indium(III) phosphide (InP), P_In-P_In complex, charge -2, C1 symmetry, local vibrational mode: the 7th highest of 10 found about its light atoms, mostly of atoms other than the defect's P and P, in a phonon gap by r²SCAN (remark: its lab check passed, but had no case like this; further local modes may be missing) → harmonic frequency 267 cm-1
uncovered (111) face of rhodium, band of the bend of CH bonded to two C and Ru (the 6th highest in wavenumber of 6 such; 3 modes per cell) at the reacting site after the step RuCp2 → Ru(C5H5)* + C5H5*, cell area 1.0 nm² by rev-vdW-DF2 (remark: such values missed their lab check in r2SCAN+rVV10; the product may have lower forms) → harmonic freq. (intensity-weighted avg.) 770 cm-1
β-gallium(III) oxide (C2/m, monoclinic), Si_Ga-Zn_Ga complex, charge +1, at a 4-fold site of Ga, C1 symmetry, local vibrational mode: the highest of 4, mainly a stretch of O-Si by RPBE at r²SCAN's lattice (remark: its lab check passed, but had no case like this) → harmonic frequency 909 cm-1
W(110) with 0.5 ML O in threefold hollows, (2×1), gain peak (mostly the umbrella of CH3 bonded to Si) in the infrared difference spectrum (after less before, reacting groups only, field normal to the surface, 20 cm-1 line width) of the step SiMe3(NMe2) → SiMe3* + NMe2*, cell area 1.1 nm² by r²SCAN+rVV10 (remark: such values missed their lab check in r2SCAN+rVV10; the product may have lower forms) → harmonic vibrational frequency 1271 cm-1
(2×1)-reconstructed Si(100) surface with each dimer atom capped by a single H, band of the symmetric C-H stretch of CH2 bonded to two C (one mode per cell) at the reacting site after the step Si-H* + Ru(EtCp)(dmpd) → Si-Ru(EtCp)* + Hdmpd (dmpd = 2,4-dimethylpentadienyl), cell area 1.2 nm² by GGA-PBEsol (remark: the product may have lower forms) → harmonic vibrational frequency 2915 cm-1
SiO₂(101) (α-cristobalite, 4.9 single silanols/nm²), band of the C-H stretch of CH2 bonded to C and N (the higher in wavenumber of 2 such; one mode per cell) at the reacting site after the step O-H* + SiMe3(NEt2) → O-SiMe2(NEt2)* + CH4, cell area 1.6 nm² by GGA-PBEsol (remark: such values missed their lab check in r2SCAN+rVV10; the product may have lower forms) → harmonic vibrational frequency 2980 cm-1
Cu2O (Pn-3m), N on O's site next to a vacancy of O, charge 0, Cs but nearly C2v symmetry, local vibrational mode: the 3rd highest of 3 by HSE06 at r²SCAN's lattice (remark: its lab check passed, but had no case like this; may lie within the host's longitudinal optical band) → harmonic frequency 669 cm-1
β-Si₃N₄(0001) covered with NH₂ (6.0 nm⁻²) and NH (6.0 nm⁻²), gain peak (mostly the antisymmetric N-H stretch of hydrogen-bonded NH2 bonded to Si) in the infrared difference spectrum (after less before, reacting groups only, field normal to the surface, 20 cm-1 line width) of the step N-H* + RuCp2 → N-Ru(C5H5)* + CpH, cell area 1.5 nm² by r²SCAN+rVV10 (remark: such values missed their lab check in r2SCAN+rVV10; the product may have lower forms) → harmonic vibrational frequency 3570 cm-1
gallium(III) nitride (GaN), As_N-Be_Ga complex, charge +1, Cs symmetry, local vibrational mode: the 5th highest of 7, in a phonon gap by r²SCAN (remark: its lab check passed, but had no case like this; the structure may be metastable in r2SCAN; the structure changed as it relaxed) → harmonic frequency 493 cm-1, mode wavenumber in the harmonic approximation (one N 1.71 Å from the defect's Be labelled as ¹⁵N rather than ¹⁴N) 486 cm-1
monoclinic ZrO2 (P21/c), Ca on Zr's site next to N on O's site, charge +3, at a 3-fold site of O, C1 symmetry, local vibrational mode: the 2nd highest of 3, mainly a stretch of O-N by PBEsol at r²SCAN's lattice (remark: its lab check passed, but had no case like this; the structure may be metastable in r2SCAN) → harmonic frequency 1162 cm-1
amorphous InGaZnO₄ surface model (OH coverage = 6.9 nm⁻²), band of the bend of OH bonded to two Zn (mixed with the Mo-O stretch of O bonded to Ga and Mo; one mode per cell) at the reacting site before the step O-H* + O-MoO2Cl* → (O)2MoO2* + HCl (earlier: MoO2Cl2 binds at O-H and loses Cl as HCl), cell area 1.2 nm² by GGA-PBEsol (remark: such values missed their lab check in r2SCAN+rVV10; one small patch, and a learned potential made the glass) → harmonic vibrational frequency 778 cm-1
2×1 reconstruction of clean Si₀.₅Ge₀.₅(001), band of the Si-Si stretch of SiH2 bonded to C and Si (mixed with the motion of the slab's own bonds; one mode per cell) at the reacting site after the step SiH3CH3(g) → SiH2CH3* + H* (at the two atoms of one dimer (bare Si and bare Si)), cell area 2.5 nm² by GGA-PBEsol (remark: the product may have lower forms) → harmonic vibrational frequency 449 cm-1
hydroxylated α-Al2O3(0001), with 15.3 bridging OH per nm², band of the symmetric Ru-C stretch of C bonded to O and Ru (mixed with the symmetric Ru-C stretch of C bonded to three C and Ru; skeletal bend at C bonded to three C and Ru; one mode per cell) at the reacting site after the step Ru(dmbd)(CO)3 → Ru(dmbd)(CO)2* + CO (dmbd = 2,3-dimethylbutadiene), 1.4 nm² cell by r²SCAN+rVV10 (remark: such values missed their lab check in r2SCAN+rVV10; the product may have lower forms) → harmonic vibrational frequency 492 cm-1
Ru(0001) with hcp-site O at one-quarter-monolayer coverage in a (2×2) arrangement, band of the rock of CH2 bonded to C and two Ru (one mode per cell) at the reacting site after the step ZnEt2 → ZnEt* + Et*, cell area 1.0 nm² by r²SCAN+rVV10 (remark: such values missed their lab check in r2SCAN+rVV10; the product may have lower forms) → harmonic vibrational frequency 533 cm-1, harmonic freq. (deuterated, H → D) 406 cm-1
4H-silicon carbide (P6₃mc, hexagonal), Mg_Si-Oᵢ complex, 4H polytype, charge -1, Cs symmetry, local vibrational mode: the highest of 2, mainly a stretch of C-O by HSE06 at r²SCAN's lattice → harmonic frequency 1336 cm-1
2H-tungsten disulphide (P6₃/mmc, hexagonal), N_S center, 2H polytype, at the measured lattice, charge -1, C3v symmetry, local vibrational mode: the 2nd highest of 3, 2-fold degenerate by r²SCAN → harmonic frequency 585 cm-1, harmonic vibrational wavenumber (fewer displacements, as in the comparison of functionals) 588 cm-1, harmonic frequency ω with nitrogen-15 substituted for the defect's nitrogen-14 atom 566 cm-1